Calculated properties

With r2SCAN meta-GGA, we obtain for L12 Rh3Sc a reflectivity (450 nm) of 54 %, a reflectivity (550 nm) of 72 %, a reflectivity (633 nm) of 76 % and a reflectivity (650 nm) of 77 %. With r2SCAN meta-GGA, we obtain for intermetallic CaLa2In [P4/mmm] a reflectivity (450 nm) of 53 %, a reflectivity (550 nm) of 58 %, a reflectivity (633 nm) of 56 % and a reflectivity (650 nm) of 58 %. Calculations on La5ScSe6 (lanthanum scandium selenide) [C2/m] with r2SCAN+rVV10 yield a reflectivity (450 nm) of 14 %, a reflectivity (550 nm) of 22 %, a reflectivity (633 nm) of 40 % and a reflectivity (650 nm) of 47 %. Calculations on intermetallic TaNb14Al [P4/mmm] with r2SCAN meta-GGA yield a reflectivity (450 nm) of 53 %, a reflectivity (550 nm) of 56 %, a reflectivity (633 nm) of 66 % and a reflectivity (650 nm) of 68 %. Calculations on intermetallic Ba2Au3In [Fmmm] with r2SCAN meta-GGA yield a reflectivity (450 nm) of 48 %, a reflectivity (550 nm) of 55 %, a reflectivity (633 nm) of 55 % and a reflectivity (650 nm) of 55 %. Calculations on intermetallic ZrTa2 [Fd-3m] with r2SCAN meta-GGA yield a reflectivity (450 nm) of 62 %, a reflectivity (550 nm) of 58 %, a reflectivity (633 nm) of 54 % and a reflectivity (650 nm) of 54 %. Calculations on TiPdPtCu [I-4m2] with r2SCAN meta-GGA yield a reflectivity (450 nm) of 53 %, a reflectivity (550 nm) of 57 %, a reflectivity (633 nm) of 56 % and a reflectivity (650 nm) of 56 %. Calculations on intermetallic Nb5VRh2 [P-4m2] with r2SCAN meta-GGA yield a reflectivity (450 nm) of 65 %, a reflectivity (550 nm) of 67 %, a reflectivity (633 nm) of 66 % and a reflectivity (650 nm) of 66 %. Calculations on intermetallic V3Ir2Pt [P4/mmm] with r2SCAN meta-GGA yield a reflectivity (450 nm) of 63 %, a reflectivity (550 nm) of 61 %, a reflectivity (633 nm) of 62 % and a reflectivity (650 nm) of 61 %. With r2SCAN meta-GGA, we obtain for ScHfRh2 [P4/mmm] a reflectivity (450 nm) of 31 %, a reflectivity (550 nm) of 35 %, a reflectivity (633 nm) of 49 % and a reflectivity (650 nm) of 51 %. With r2SCAN meta-GGA, we obtain for intermetallic Ti2CoCu [Fm-3m] a reflectivity (450 nm) of 46 %, a reflectivity (550 nm) of 44 %, a reflectivity (633 nm) of 44 % and a reflectivity (650 nm) of 43 %. Calculations on intermetallic HfInBi2 [R-3m] with r2SCAN+rVV10 yield a reflectivity (450 nm) of 63 %, a reflectivity (550 nm) of 63 %, a reflectivity (633 nm) of 63 % and a reflectivity (650 nm) of 63 %. Calculations on Y6Sb2As3Te [C2/m] with r2SCAN+rVV10 yield a reflectivity (450 nm) of 35 %, a reflectivity (550 nm) of 35 %, a reflectivity (633 nm) of 36 % and a reflectivity (650 nm) of 36 %. With r2SCAN meta-GGA, we obtain for SrCaPd5Ge2 (strontium calcium palladium germanide) [P4/mmm] a reflectivity (450 nm) of 54 %, a reflectivity (550 nm) of 55 %, a reflectivity (633 nm) of 56 % and a reflectivity (650 nm) of 56 %. With r2SCAN meta-GGA, we obtain for intermetallic V2Rh6Pt [C2/m] a reflectivity (450 nm) of 74 %, a reflectivity (550 nm) of 75 %, a reflectivity (633 nm) of 75 % and a reflectivity (650 nm) of 75 %. With r2SCAN meta-GGA, we obtain for HfCo3B2 (hafnium cobalt boride) [P6/mmm] a reflectivity (450 nm) of 53 %, a reflectivity (550 nm) of 51 %, a reflectivity (633 nm) of 59 % and a reflectivity (650 nm) of 60 %. With r2SCAN meta-GGA, we obtain for Y2CuGe (yttrium copper germanide) [Amm2] a reflectivity (450 nm) of 37 %, a reflectivity (550 nm) of 47 %, a reflectivity (633 nm) of 50 % and a reflectivity (650 nm) of 50 %. Calculations on Ti2AuB2 (titanium gold boride) [Cmmm] with r2SCAN meta-GGA yield a reflectivity (450 nm) of 47 %, a reflectivity (550 nm) of 48 %, a reflectivity (633 nm) of 49 % and a reflectivity (650 nm) of 49 %. Calculations on Y6Si2SbTe3 [C2/m] with r2SCAN+rVV10 yield a reflectivity (450 nm) of 33 %, a reflectivity (550 nm) of 35 %, a reflectivity (633 nm) of 38 % and a reflectivity (650 nm) of 38 %. Calculations on intermetallic Mg14HfBi [P-6m2] with r2SCAN meta-GGA yield a reflectivity (450 nm) of 77 %, a reflectivity (550 nm) of 74 %, a reflectivity (633 nm) of 74 % and a reflectivity (650 nm) of 74 %. Calculations on intermetallic Mn2NiAl [I-4m2] with r2SCAN meta-GGA yield a reflectivity (450 nm) of 54 %, a reflectivity (550 nm) of 49 %, a reflectivity (633 nm) of 51 % and a reflectivity (650 nm) of 52 %. With r2SCAN meta-GGA, we obtain for Rh4La2Ge3Sb [P-4m2] a reflectivity (450 nm) of 42 %, a reflectivity (550 nm) of 45 %, a reflectivity (633 nm) of 50 % and a reflectivity (650 nm) of 52 %. Calculations on intermetallic Ni2RuCu [P4/mmm] with r2SCAN meta-GGA yield a reflectivity (450 nm) of 68 %, a reflectivity (550 nm) of 75 %, a reflectivity (633 nm) of 76 % and a reflectivity (650 nm) of 76 %. With r2SCAN+rVV10, we obtain for La8SiAs3Te4 [R-3m] a reflectivity (450 nm) of 31 %, a reflectivity (550 nm) of 29 %, a reflectivity (633 nm) of 23 % and a reflectivity (650 nm) of 23 %. With r2SCAN+rVV10, we obtain for SnTe2Se [Cmcm] a reflectivity (450 nm) of 57 %, a reflectivity (550 nm) of 54 %, a reflectivity (633 nm) of 50 % and a reflectivity (650 nm) of 51 %. With r2SCAN meta-GGA, we obtain for intermetallic MgTiCo2 [P4/mmm] a reflectivity (450 nm) of 51 %, a reflectivity (550 nm) of 56 %, a reflectivity (633 nm) of 57 % and a reflectivity (650 nm) of 58 %. Calculations on AgZnSb (silver zinc antimonide) [C2/m] with r2SCAN meta-GGA yield a reflectivity (450 nm) of 56 %, a reflectivity (550 nm) of 50 %, a reflectivity (633 nm) of 50 % and a reflectivity (650 nm) of 51 %. With r2SCAN+rVV10, we obtain for Ba2La2Bi2P (barium lanthanum bismuth phosphide) [I4/mmm] a reflectivity (450 nm) of 36 %, a reflectivity (550 nm) of 39 %, a reflectivity (633 nm) of 36 % and a reflectivity (650 nm) of 35 %. Calculations on Sm3Ru2Ge4 (samarium ruthenium germanide) [C2/m] with r2SCAN meta-GGA yield a reflectivity (450 nm) of 44 %, a reflectivity (550 nm) of 45 %, a reflectivity (633 nm) of 47 % and a reflectivity (650 nm) of 47 %. Calculations on SrPd2As2 (strontium palladium arsenide) [I4/mmm] with r2SCAN meta-GGA yield a reflectivity (450 nm) of 37 %, a reflectivity (550 nm) of 48 %, a reflectivity (633 nm) of 50 % and a reflectivity (650 nm) of 52 %. Calculations on intermetallic Ti4Ir5Zn [P4/mmm] with r2SCAN meta-GGA yield a reflectivity (450 nm) of 53 %, a reflectivity (550 nm) of 52 %, a reflectivity (633 nm) of 56 % and a reflectivity (650 nm) of 56 %. Calculations on intermetallic BaMg3Zn2 [P6/mmm] with r2SCAN meta-GGA yield a reflectivity (450 nm) of 70 %, a reflectivity (550 nm) of 68 %, a reflectivity (633 nm) of 72 % and a reflectivity (650 nm) of 73 %.